Simulation summary

r2SCAN+rVV10 run on LiInI4 in P2_1/c finished: elastic constant (C46) = -0.6 GPa
DFT-r2SCAN run on La2Sc2Ge2O in I4/mmm finished: elastic constant (C11) = 170 GPa, elastic constant (C12) = 63.4 GPa, elastic constant (C13) = 40.4 GPa, elastic constant (C33) = 120 GPa, elastic constant (C44) = 46.2 GPa, elastic constant (C66) = 86.1 GPa
r2SCAN+rVV10 run on Ba2YTe3 in C2/m finished: elastic constant (C44) = 36.5 GPa, elastic constant (C55) = 36.4 GPa, elastic constant (C66) = 25.2 GPa, elastic constant (C15) = -15.8 GPa, elastic constant (C25) = 16.5 GPa, elastic constant (C35) = 0.4 GPa
DFT-r2SCAN run on VCuZn in I4mm finished: elastic constant (C11) = 194 GPa, elastic constant (C12) = 68.3 GPa, elastic constant (C13) = 112 GPa, elastic constant (C33) = 185 GPa, elastic constant (C44) = 115 GPa, elastic constant (C66) = 45.7 GPa
r2SCAN+rVV10 run on Ba2BiGeS5 in Cmc2_1 finished: elastic constant (C44) = 17.9 GPa, elastic constant (C55) = 31.2 GPa, elastic constant (C66) = 23.8 GPa
DFT-r2SCAN run on HfNb(PO4)3 in R3c finished: elastic constant (C11) = 217 GPa, elastic constant (C12) = 110 GPa, elastic constant (C13) = 85.9 GPa, elastic constant (C33) = 77.3 GPa, elastic constant (C44) = 57.1 GPa, elastic constant (C14) = -14.5 GPa
DFT-r2SCAN run on Sr2Pt2Ag in Immm finished: elastic constant (C44) = 23.3 GPa, elastic constant (C55) = 23.8 GPa, elastic constant (C66) = 40.6 GPa
r2SCAN+rVV10 run on Cs4InBr5 in I4 finished: elastic constant (C11) = 25.8 GPa, elastic constant (C12) = 4.4 GPa, elastic constant (C13) = 4.0 GPa, elastic constant (C33) = 34.2 GPa, elastic constant (C44) = 1.9 GPa, elastic constant (C66) = 6.8 GPa
r2SCAN+rVV10 run on C14H14O2S2 in P-1 finished: elastic constant (C11) = 17.1 GPa, elastic constant (C12) = 8.1 GPa, elastic constant (C13) = 12.3 GPa, elastic constant (C22) = 26.3 GPa, elastic constant (C23) = 10.2 GPa, elastic constant (C33) = 16.9 GPa
r2SCAN+U run on elpasolite-type (NH4)2NaCrF6 finished: elastic constant (C11) = 70.9 GPa, elastic constant (C12) = 31.6 GPa, elastic constant (C44) = 18.0 GPa
DFT-r2SCAN run on SrAuZn2Al in Imm2 finished: elastic constant (C11) = 99.6 GPa, elastic constant (C12) = 35.6 GPa, elastic constant (C13) = 64.3 GPa, elastic constant (C22) = 103 GPa, elastic constant (C23) = 54.9 GPa, elastic constant (C33) = 96.1 GPa
DFT-r2SCAN run on Eu3Ga4Ge6 in C2/m finished: elastic constant (C44) = 52.0 GPa, elastic constant (C55) = 43.9 GPa, elastic constant (C66) = 54.5 GPa, elastic constant (C15) = -2.9 GPa, elastic constant (C25) = -3.1 GPa, elastic constant (C35) = -1.3 GPa